DFT results

formula & system & method & remark & ideal tensile strength change Δσ$_{max}$/σ$_{max}$(clean GB) [%] \\
\hline
interstitial C at the Σ7 (321)[-111] symmetric tilt grain boundary in bcc W & C boundary coverage Γ = 1/(0.38 nm²), extension normal to the boundary at 0 K with the in-plane lattice clamped, bicrystal with 60 sites, least width 5.5 Å and 13 Å between adjacent boundaries & DFT-PBEsol & not checked against measurements; too small to tell from the scatter between runs & 4.4 \\
Σ = 5 (310) symmetric tilt boundary about [001] in fcc copper decorated with substitutional manganese & Mn boundary coverage Γ = 1/(0.20 nm²), extension normal to the boundary at 0 K with the in-plane lattice clamped, bicrystal with 40 sites, least width 3.6 Å and 12 Å between adjacent boundaries & RPBE & not checked against measurements & 18.7 \\